Calculated properties

| formula | symmetry | theory | remark | hole effective mass (harmonic mean over directions) [m₀] |
|---|---|---|---|---|
| Na2Li3SbO5 | Cm | AM05 | doubtful | 3.229 |
| Rb6BiAsS8 | P-43m | revTPSS | doubtful | 2.912 |